Computed values

compound  symmetry  functional  heat of formation [eV per atom]
Zn4NiRh3  #123  GGA-PBEsol  -0.4